Computed values

At the rev-vdW-DF2 level, cyclo-CH(O)CHCH₂CH₂CHCH adsorbed on Rh(100) shows a minimum bond length from adsorbed-species oxygen to surface rhodium of 2.06 Å, a minimum bond length from adsorbed-species carbon to surface rhodium of 2.11 Å, a d(O–C) in the adsorbate of 1.44 Å and a longest C–C bond in the adsorbed species of 1.53 Å.